HSE06 run on 2H-aluminum nitride, Si atom occupying an Al lattice site complexed with a missing Al atom (Si_Al–v_Al) finished: net spin moment at charge 0 = 2 Bohr magnetons, net spin moment at charge -1 = 1 Bohr magnetons, net spin moment at charge -2 = 0 Bohr magnetons
r2SCAN with HSE06 band edges run on matlockite-type SrClF (P4/nmm), F on Cl's site finished: number of unpaired electrons (q = 0) = 0.00, number of unpaired electrons (q = -1) = 1
HSE06 run on K2SnSe3 (001) (P-1, #2), terminated by Se over K, from the bulk band edges finished: ionization energy = 5.37 eV
r²SCAN run on LaCuO3 (R-3c), (10-14) surface, ending in O over LaCuO finished: electron work function = 5.78 eV
r2SCAN+rVV10 with HSE06 band edges run on Mg3HgSe4 (Pmn21) finished: p-type Fermi-level pinning energy relative to the valence band maximum = 0.24 eV, n-type Fermi-level limit below the conduction band edge = 0.07 eV
r2SCAN with HSE06 band edges run on tetragonal barium titanate, Mo atom occupying a Ti lattice site (Mo_Ti), in the growth that favours it most (remark: further charges may be stable; By its imaginary polar vibration the perfect crystal would distort at 0 K, and these numbers are for the undistorted form) finished: defect formation enthalpy with the Fermi energy at midgap = -1.77 eV
r²SCAN run on SrRuF6 (10-1) (P-1, #2), terminated by F over F and F finished: E − E_VBM of occupied surface states = 0.22 eV, scalar surface stress ½ Tr f (positive if tensile) = 0.7 N/m
r²SCAN run on Co21Ge1.5W0.5B6 (Fm-3m), random alloy finished: formation enthalpy = -0.11 eV atom⁻¹
r2SCAN with HSE06 band edges run on zincblende Ge0.5Si0.5, Cu atom occupying a Si lattice site (Cu_Si), in the growth that favours it most (remark: further charges may be stable) finished: defect formation enthalpy with the Fermi energy at midgap = 1.84 eV
r2SCAN with HSE06 band edges run on Suzuki-type Na6CdCl8, missing Cl atom (v_Cl), site 24e at 0.24 0 0, in the growth that favours it most (remark: further charges may be stable) finished: defect formation enthalpy with the Fermi energy at midgap = 0.68 eV
r2SCAN+rVV10 run on ordered ZnTe0.25Se0.75 (110) (P-43m, #215), terminated by Zn2Se2 over Zn2TeSe, from the bulk band edges finished: conduction band minimum below the vacuum level = 4.14 eV
HSE06 run on Zr2Ni2InSb (001) (I-42d, #122), terminated by 2 Ni over Zr2InSb, from the bulk band edges finished: ionization energy = 4.36 eV